NbIr on InGaP2(110) was studied in r2SCAN, where its interface energy equals -0.02 J/m².